At the PBEsol ΔSCF on r2SCAN+rVV10 geometries level, a surface Al atom (bonded to 6 Ru and 4 Al, and to 2 C and Co of the adsorbate; 0.2 Å below the adsorbate-free surface's top heavy atom) beside intact adsorbed dicobalt hexacarbonyl tert-butylacetylene on clean RuAl(110) slab (coverage = 1.00/nm2) (remark: its lab check passed, but had no case like this; partly dissociated, with a bond stretched by over 18%; at best metastable, as a reacted form is lower) shows an Al 2p3/2 relative binding energy (substrate line set to zero) of 0.60 eV. According to harmonic transition-state theory on rev-vdW-DF2, the elementary step cyclo[CH(O)CHCH2CH2CHCH]* → cyclo[CH(O)CHCHCH2CHCH]* + H* on the Ir(100) surface (remark: this method missed its lab check on barriers) has a log₁₀ of the forward rate constant kf (s⁻¹) at 200 °C of 9.6, a log₁₀ of the forward rate constant kf (s⁻¹) at 300 °C of 10.1, a log₁₀ of the forward rate constant kf (s⁻¹) at 400 °C of 10.5 and a log10 of the reverse reaction rate per site in s⁻¹ at unit coverages and 300 °C of 4.3. At the r2SCAN with HSE06 band edges level, Ir on B's site in BN (F-43m) (with the pure elements as reservoirs) (remark: not converged with the cell's size; not checked against measurements) shows a formation energy (EF = Eg/2) of 13.07 eV and a ground-state defect charge for EF − EV = Eg/2 of 1 e. According to HSE06-D3(BJ)//r2SCAN+rVV10 with a ωB97M-V cluster correction, the etch step (*O)SiF3 + Cl(g) → *O• + SiClF3(g) (Cl• breaking the last Si-O back bond, from the Si side; once the site has reacted with 2 HF) on α-cristobalite SiO2(101) at a surface fluorine density of 4.9 nm⁻² (simulation cell with a 1.63 nm² cross-section parallel to the surface) (remark: not checked against measurements) has a desorption energy (E_des) of the gas-phase product of 0.39 eV. According to HSE06 hybrid DFT, a Ge dangling bond (backed by three Ge) near the interface of GeO2 on Ge(001) (1.5 Å into the Ge from interface 2, total charge -1, reaction: Ge-H → H in one of that atom's back bonds) (remark: one path at one site in one model; not checked against measurements) has an energy of the transition state relative to the neutral passivated site alone and an electron at the conduction edge of Ge of 1.38 eV and an energy of the final state relative to the neutral passivated site alone and an electron at the conduction edge of Ge of 1.04 eV. At the HSE06 ΔSCF on r2SCAN geometries level, a Zn atom (with a share of the trapped electrons; neighbours O at 2.01, 2.02 and 2.03 Å; nearest metal Zn at 2.56 Å; 1.86 Å from the defect) at an O vacancy with one H 3.7 Å away (charge -1; as H on metal; the missing O was bonded to 1 In and 2 Zn; the metals nearest to the vacant site are In at 1.7 Å, Zn at 1.8 Å, Zn at 1.9 Å, Zn at 2.5 Å and Zn at 3.2 Å) in a-InGaZnO4 at a low density of 5.24 g/cm³ (remark: not checked against measurements; a learned potential made the glass; metals trap two of the electrons, and in HSE06 such forms are almost never as stable as charge +1; without the cell's charged background, about 0.2 eV higher per unit of positive charge) shows a zinc 2p core-level binding energy minus its mean value in the film without defects of 0.12 eV. According to HSE06 on r2SCAN geometries, an H atom (neighbours Zn at 1.68 Å (which has 4 O), In at 2.02 Å (4 O); nearest O at 2.69 and 2.78 Å) at an O vacancy holding one H (charge 0; as H on metal; the missing O was bonded to 1 In, 1 Ga and 1 Zn; nearest metals Ga at 1.8 Å, Zn at 2.2 Å, In at 2.5 Å, Zn at 3.2 Å and Ga at 3.2 Å) in In-Ga-Zn oxide (amorphous, 1:2:1 metal atomic ratio) (remark: a learned potential made the glass; this form is never the stable one in HSE06) has a s-orbital spin population in the atom's PAW sphere of 0.009 electrons. According to r2SCAN+rVV10, the band of the antisymmetric N-H stretch of weakly hydrogen-bonded NH2 bonded to Ga (2 modes per cell) at the reacting site before the step N-H* + SiMe3(NMe2) → N-SiMe3* + HNMe2 on GaN(10-10) with NH2 and H coadsorbed one per site on all first-layer Ga and N atoms respectively (cell covering 1.0 square nanometres) has an average length of the bonds undergoing the stretching vibration of 1.017 Å and a k∥ (Cartesian, interatomic, along the bond) of 40.3 eV/Å². According to r2SCAN meta-GGA, an O–C defect pair (O_{i}–C_{i}) in 4H-silicon carbide (4H polytype, charge -1, Cs symmetry, local vibrational mode: the 2nd highest of 5 found about its light atoms) has a fraction of the mode's kinetic energy on one C atom 1.41 Å from the defect C atom of 0.63, a fractional contribution of the defect's carbon atom to the kinetic energy of the mode of 0.20, a fractional contribution to the mode kinetic energy from a Si atom in the neighbourhood of the defect of 0.07, a fraction of the mode's kinetic energy on a Si atom 1.92 Å from the defect's O atom of 0.04, a fractional contribution of the defect's oxygen atom to the kinetic energy of the mode of 0.03 and an angle between the c axis and the displacement of the defect C atom of 47 degrees. At the rev-vdW-DF2 level, the step Al(hfac)(CH3)* → Al(CH3)* + hfac* on the Rh(100) surface (hfac: hexafluoroacetylacetonate) (remark: this method missed its lab check) shows an intrinsic activation energy of the surface step, from the adsorbed reactant of 1.11 eV. At the r2SCAN meta-GGA level, a near-interface N vacancy complexed with 2 H atoms for Si3N4 on the polar faces of GaN (depth 1.5 Å in a-Si3N4 from interface 1 with the Ga face (0001) of GaN) (remark: one site in one model; this method missed its lab check) shows a Ga–H separation at charge state +1 of 1.607 Å, a harmonic Ga-H stretch frequency at charge +1 of 1748 1/cm, an anharmonic Ga–H stretch-mode frequency at charge state +1 of 1753 1/cm, a harmonic Ga-D stretching-mode wavenumber in the +1 charge state of 1245 1/cm and an anharmonic Ga-D stretch wavenumber at charge state +1 of 1246 1/cm. According to HSE06 hybrid DFT, a substitutional Co dopant (Co_{Ge}) in germanium (Ge) (at the measured lattice, charge -2, spin 3/2, about Td symmetry, nucleus: Ge with 4 Ge at 2.45 to 2.46 Å, 8.01 Å from the atom with the most spin, mean of 12 alike) (remark: the isotropic part lacks core polarization) has an isotropic ⁷³Ge hyperfine constant of -1.29 MHz and a ⁷³Ge dipolar hyperfine constant T (A∥ = a_iso + 2T) of -0.07 MHz. At the LAK on r2SCAN geometries level, a Ga atom (bonded to 4 O; 3.57 Å from the defect) at interstitial H (charge -1; as H on metal; nearest metals Ga at 1.5 Å, Ga at 2.5 Å, Ga at 3.0 Å, Ga at 3.1 Å and Ga at 3.3 Å) in In-Ga-O in the amorphous phase (In:Ga at. ratio 1:2) (remark: such values missed their lab check; a learned potential made the glass; usually not the lowest form at this charge) shows a C_Q (e²qQ/h) of ⁷¹Ga of -15.6 MHz. According to r2SCAN meta-GGA, a free-standing [010] NW (diameter 1.36 nm) of palladium monosilicide (PdSi) (Pnma) (34-atom Pd17Si17 repeat unit, axial transport at 300 K) (remark: not checked against measurements) has a ballistic conductance Gb of 7.60 G₀, an area-normalized ballistic conductance of 0.404 ×10¹⁵ S/m², a specific ballistic conductance (G/A) divided by its bulk value of 0.822 and a σ/σ_bulk (same constant τ) of 0.470. According to r2SCAN meta-GGA, an O atom (bonded to 3 Ga; 3.67 Å from the defect) at an O vacancy with two H 4.2 and 7.2 Å away (charge +2; as one H on metal and a hydroxyl; the missing O was bonded to 3 Ga; the metals nearest to the vacant site are Ga at 1.9 Å, Ga at 2.2 Å, Ga at 2.3 Å, Ga at 3.0 Å and Ga at 3.0 Å) in In-Ga-O in the amorphous phase (In:Ga at. ratio 1:5) (remark: such values missed their lab check; a learned potential made the glass) has a C_Q(¹⁷O) of 5.34 MHz and an electric field gradient asymmetry parameter of 0.45. At the PBEsol on r2SCAN geometries level, a single interstitial Fe atom in a-HfO2 (q = -1, EF = Eg/2 above the VBM, average of the lowest-energy sites of all cells) (remark: not checked against measurements; a learned potential made the glass; charge or spin leaves the guest in some cells; the glass settled further in some cells; this method may prefer other sites) shows a solution energy relative to bulk Fe of 3.87 eV and an E_sol (ref. free Fe atom) of -1.79 eV. According to r2SCAN with a full core hole, an O atom (neighbours Zn at 2.13 Å (which has 4 O), In at 2.16 Å (6 O), In at 2.16 Å (5 O), In at 2.24 Å (6 O); 1.73 Å from the defect) at an O vacancy (charge +2; the missing O was bonded to 3 In and 1 Zn; nearest metals Zn at 2.0 Å, In at 2.4 Å, In at 2.5 Å, In at 2.6 Å and In at 3.3 Å) in In-Zn-O in the amorphous phase (In:Zn at. ratio 2:1) (remark: such values missed their lab check; a learned potential made the glass) has an O K-edge absorption onset shift relative to the same atom without the defect of 0.17 eV and a ΔE_centroid (O K-edge XAS, relative to the same atom without the defect) of -0.53 eV. At the r2SCAN+rVV10 level, the band of the C-H stretch of CH3 bonded to N (the higher in wavenumber of 2 such; one mode per cell) at the reacting site after the step SiMe3(NMe2) → SiMe3* + NMe2* on bare (110) surface of InP (cell covering 1.5 square nanometres) (remark: the product may have lower forms) shows an average length of the bonds undergoing the stretching vibration of 1.103 Å and a k∥ (Cartesian, interatomic, along the bond) of 27.0 eV/Å². According to HSE06-D3(BJ)//r2SCAN+rVV10, the etch step *Zn + *SH + HCl(g) + H2O(g) → *Zn-Cl + H2O(g) + H2S(g) (HCl turning SH into H2S, with H2O as the proton's relay) on sphalerite-type ZnS(110) with one H2S per topmost Zn, of which one third are split into SH and H (simulation cell with a 1.22 nm² cross-section parallel to the surface) (remark: not checked against measurements; includes a rearrangement after desorption; the reference surface relaxed to a lower form) has a desorption energy (E_des) of both product molecules of -0.02 eV. At the PBEsol at r2SCAN's lattice level, a N antisite on the Al site (N_{Al}) in aluminum nitride (AlN) (q = +1, point group Cs) shows an average distance between the defect N atom and 3 neighboring N atoms of 1.476 Å. According to DD-PBE0 on HSE06 geometries, Ta on the Ga site (Ta_{Ga}) in gallium arsenide (GaAs) (charge +1, spin 1/2, about D2d symmetry, nucleus: Ga with 4 As at 2.45 to 2.50 Å, 4.04 Å from the atom with the most spin, mean of 4 alike) has a net spin within the atom's Voronoi cell of -0.001 electrons. At the r2SCAN with half a core hole level, an O atom (neighbours Ga at 1.82 Å (which has 4 O), Ga at 1.87 Å (4 O), Ga at 2.11 Å (6 O)) in Ga2O3 in the amorphous phase (quenched sample no. 5, free of defects, convolved with a 1 eV broadening function, energies calibrated on the observed peak of ZnO) (remark: not checked against measurements; a learned potential made the glass) shows an O K-edge absorption cross section at the 1st of 4 peaks of 1.27 Mb, a cross section at the 2nd of 4 maxima in the O K-edge NEXAFS of 0.93 Mb, an oxygen K-edge X-ray absorption cross section at peak 3 of 4 of 0.97 Mb and an absolute height of the 4th of 4 oxygen K-edge XAS peaks of 0.44 Mb. According to HSE06 on r2SCAN geometries, an H atom (neighbours Zn at 1.63 Å (which has 3 O), Zn at 1.86 Å (5 O), In at 2.01 Å (5 O), Zn at 2.16 Å (4 O); nearest O at 2.38 and 2.41 Å) at interstitial H (charge -1; as H on metal; nearest metals Zn at 1.6 Å, Zn at 1.9 Å, In at 2.0 Å, Zn at 2.2 Å and In at 3.4 Å) in In-Ga-Zn oxide (amorphous, 5:1:6 metal atomic ratio) (remark: such values missed their lab check, which had only other elements; a learned potential made the glass; usually not the lowest form at this charge) has a ²H quadrupolar coupling constant (C_Q) of 0.039 MHz and an electric field gradient asymmetry parameter of 0.54. At the optB86b-vdW on r2SCAN geometries level, Sc solute in iridium oxide (IrO2) (P42/mnm) (chemical-potential range limited by precipitation of the pure elements or by vacancies forming spontaneously, without other compounds as competing phases) (remark: the same calculation in r2SCAN missed its lab check) shows an Ir-rich equilibrium activation enthalpy of diffusion via V_Ir, with its most stable site as the zero of energy of 7.53 eV and a Q (V_Ir mechanism, equilibrium, O-rich, from the most stable site) of 4.69 eV. According to PBE0-D3(BJ)/SMD//B3LYP-D4, the aqueous cleavage of the In-O bond of In(OH)2(H2O)-OGa(OH)2(H2O) (a cluster model of an oxide of In, Ga, Zn or Sn, such as IGZO or ITO) by HF with H3O⁺ (microsolvated by 3 additional H2O, c(preassociated etchant) = 1 mol/L, entering ligand first adds to the metal center) (remark: this method missed its lab check; the change with temperature is unreliable; the metal has fewer neighbors than in many solids, so may react far more easily than its film; the metal may hold too few waters; ωB97M-V's barriers on metals are below measured ones; forms with a further bridge, which can be much lower, were left out) has a lg(k/s⁻¹) per bond from Eyring theory at 80 °C and c(preassociated etchant) = 1 mol/L of 5.6. At the HSE06 hybrid DFT level, Mn on the Zr site (Mn_{Zr}) in monoclinic zirconia (charge -1, spin 2, about C1 symmetry, nucleus: Zr with 7 O at 2.05 to 2.28 Å, 3.13 Å from the atom with the most spin) shows a net spin within the atom's Voronoi cell of 0.004 electrons, a s-orbital spin population in the atom's PAW sphere of 0.002 electrons and a Nd↑ − Nd↓ in the atom's PAW sphere of 0.002 electrons. At the GGA-PBEsol level, the band of the O-H stretch of weakly hydrogen-bonded OH bonded to two Al and Hf (2 modes per cell) at the reacting site before the step O-H* + (O)2HfCl2* → (O)3HfCl* + HCl (earlier: HfCl4 binds at O-H and loses Cl as HCl, then the grafted group loses Cl as HCl to another O-H) on hydroxylated (0001) surface of α-Al2O3 at a bridging OH coverage of 15.3 nm⁻² (cell covering 1.4 square nanometres) (remark: such values missed their lab check in r2SCAN+rVV10) shows an intensity-weighted harmonic frequency ΣI_iω_i/ΣI_i of 3510 1/cm. According to r2SCAN-D4//ωB97X-D3(BJ), the gas-phase reaction CoCp2 + C6H5OH → Co(OC6H5)Cp + CpH (second reactant: a molecular model of a phenolic hydroxyl; surface modeled: an oxidised carbon mask, or a resist) (remark: not checked against measurements; the saddle lies below the separated products; part of the path wasn't followed, so the barrier may be higher) has a ΔH‡(298 K) relative to separated reactants on the doublet surface of 72.5 kJ/mol. According to r2SCAN meta-GGA, B-site Si at the 30° As-core Shockley partial in boron arsenide (BAs) (F-43m) (Burgers vector 1/6⟨112⟩, line along ⟨110⟩, glide plane (111), core structure: glide set, with its core atoms paired along the line, one defect per 13.5 Å of line) (remark: this method missed its lab check in Si; includes the potential of a charged line, which depends on the cell) has a dislocation binding energy of the defect with charge +1, positive if attractive of 0.38 eV. At the r2SCAN meta-GGA level, a Zn atom (bonded to 4 O; 3.88 Å from the defect) at interstitial H (charge -1; as a hydroxyl; nearest metals Zn at 2.5 Å, In at 2.8 Å, In at 3.0 Å, In at 3.1 Å and Zn at 3.2 Å) in In-Ga-Zn oxide (amorphous, 2:1:2 metal atomic ratio) (remark: not checked against measurements; a learned potential made the glass; metals trap two of the electrons, and in HSE06 such forms are almost never as stable as charge +1; without the cell's charged background, about 0.2 eV higher per unit of positive charge; with the core hole its sign may differ) shows a Zn 1s BE shift (initial state only) vs. mean Zn BE of the defect-free film of 0.06 eV and an initial-state Zn 1s core-level binding energy shift relative to the same atom in the defect-free structure of 0.00 eV. According to r2SCAN+rVV10, a top Hf atom (originally bonded to 6 F) carrying 2 N2H4 on HfF4 (100) (simulation cell with a 1.52 nm² cross-section parallel to the surface) has a q_Bader(Hf) of 2.87 e, a total ligand charge from Bader analysis of 0.33 e, a displacement of the Hf atom away from the surface of 0.13 Å, a bond length from the Hf atom to its nearest bonded surface atom of 2.07 Å and a number of surface bonds retained by the Hf atom of 5. At the HSE06 hybrid DFT level, (La, P) co-doped monoclinic HfO2 (P21/c) with 6.25% La and 6.25% P on the cation sites (zero pressure, one Hf28La2P2O64 SQS) (remark: not checked against measurements) shows a calculated band gap (counting any defect levels) of 5.61 eV.